Calculated properties

At the r²SCAN level, CrMo(PO₄)₂ (No. 12) shows a crystallographic density D_x of 4.26 g/cc, an energy relative to competing phases of 10 meV atom⁻¹ and a cohesive energy E_c of 5.50 eV per atom.
At the r2SCAN+U level, MnPd₂F₆ (No. 3) shows a crystallographic density D_x of 5.26 g/cc and an energy relative to competing phases of 30 meV atom⁻¹.
At the r²SCAN level, ordered MnTe₀.₅Se₀.₅ (No. 160) shows a crystallographic density D_x of 4.70 g/cc and a cohesive energy E_c of 3.56 eV per atom.
At the r2SCAN+rVV10 level, Sc(OH)₂Br (No. 12) shows a crystallographic density D_x of 3.04 g/cc, an energy relative to competing phases of 24 meV atom⁻¹ and a cohesive energy E_c of 4.75 eV per atom.
According to r²SCAN, zinc phosphorus triselenide (No. 148) has a crystallographic density D_x of 4.61 g/cc, an energy relative to competing phases of 2 meV atom⁻¹ and a cohesive energy E_c of 2.87 eV per atom.
According to r2SCAN+rVV10, NaRuBrF₅ (No. 2) has a crystallographic density D_x of 3.80 g/cc and a cohesive energy E_c of 3.76 eV per atom.
At the r²SCAN level, CaMn₂Al₂ (No. 71) shows a crystallographic density D_x of 3.47 g/cc, a cohesive energy E_c of 3.27 eV per atom and a N(E_F) of 0.491 per eV per atom.
At the LAK level, LiAlSi (No. 62) shows a crystallographic density D_x of 2.00 g/cc, an energy relative to competing phases of 67 meV atom⁻¹ and a N(E_F) of 0.04 per eV per atom.
At the r2SCAN+rVV10 level, Cu₂PtCl₆ (No. 12) shows a crystallographic density D_x of 4.38 g/cc, an energy relative to competing phases of 26 meV atom⁻¹ and a cohesive energy E_c of 3.18 eV per atom.
At the r²SCAN level, TiMnCu₂Sn₂ (No. 156) shows a crystallographic density D_x of 7.48 g/cc, an energy relative to competing phases of 36 meV atom⁻¹, a cohesive energy E_c of 3.83 eV per atom and a N(E_F) of 0.30 per eV per atom.
At the r²SCAN level, OsSbTe (P21/c) shows a crystallographic density D_x of 10.76 g/cc and a cohesive energy E_c of 4.45 eV per atom. Measurements on it find a density of 10.96 g/cm³ (arsenopyrite type, 298 K, X-ray density).
According to r2SCAN+rVV10, Ta₄SiTe₄ (No. 139) has a crystallographic density D_x of 7.30 g/cc, an energy relative to competing phases of 36 meV atom⁻¹, a cohesive energy E_c of 5.89 eV per atom and a N(E_F) of 0.13 per eV per atom.
At the PBE level, ordered Hf₀.₅Zr₀.₅O₂ (No. 88) shows a crystallographic density D_x of 8.05 g/cc, an energy relative to competing phases of 47 meV atom⁻¹ and a cohesive energy E_c of 7.58 eV per atom.
According to PBE, zirconium disilicide (No. 62) has a crystallographic density D_x of 4.79 g/cc, an energy relative to competing phases of 59 meV atom⁻¹, a cohesive energy E_c of 5.71 eV per atom and a N(E_F) of 0.14 per eV per atom. Measurements on ZrSi2 (orthorhombic, Cmcm) find a density of 4880 kg/m³, or 4.88 g/cm³.
At the r²SCAN level, LaMg₃P₃ (No. 194) shows a crystallographic density D_x of 3.07 g/cc, an energy relative to competing phases of 19 meV atom⁻¹ and a cohesive energy E_c of 3.84 eV per atom.
According to PBE, rhombohedral silver tantalate (No. 161) has a crystallographic density D_x of 8.97 g/cc, an energy relative to competing phases of 34 meV atom⁻¹ and a cohesive energy E_c of 5.99 eV per atom. Experiment gives AgTaO3 (perovskite type) a density of 9.244 g/cm³ (X-ray cell volume).
According to r2SCAN+rVV10, TlHg₄F₅ (No. 129) has a crystallographic density D_x of 10.04 g/cc, an energy relative to competing phases of 5 meV atom⁻¹ and a cohesive energy E_c of 2.45 eV per atom.
At the r²SCAN level, La₂RhIrGe₂ (No. 115) shows a crystallographic density D_x of 9.00 g/cc, an energy relative to competing phases of 60 meV atom⁻¹, a cohesive energy E_c of 5.60 eV per atom and a N(E_F) of 0.50 per eV per atom.
At the r²SCAN level, C14 Laves phase YRe₂ shows a crystallographic density D_x of 13.75 g/cc, an energy relative to competing phases of -174 meV atom⁻¹, a cohesive energy E_c of 6.63 eV per atom and a N(E_F) of 0.71 per eV per atom.
At the r2SCAN+rVV10 level, LiBeN (No. 14) shows a crystallographic density D_x of 1.99 g/cc, an energy relative to competing phases of -79 meV atom⁻¹ and a cohesive energy E_c of 4.46 eV per atom.
According to PBE, Ba₂GdTaSe₆ (No. 14) has a crystallographic density D_x of 6.12 g/cc, an energy relative to competing phases of 40 meV atom⁻¹ and a cohesive energy E_c of 4.68 eV per atom.
According to r²SCAN, RbCrH2O (Cmcm) has a crystallographic density D_x of 3.44 g/cc and a cohesive energy E_c of 3.26 eV per atom.
At the r2SCAN+rVV10 level, RbAuCl₂ (No. 12) shows a crystallographic density D_x of 4.93 g/cc, an energy relative to competing phases of 76 meV atom⁻¹ and a cohesive energy E_c of 3.07 eV per atom.
At the r²SCAN level, RaBaFe₂O₅ (No. 71) shows a crystallographic density D_x of 6.91 g/cc, an energy relative to competing phases of 79 meV atom⁻¹ and a cohesive energy E_c of 5.21 eV per atom.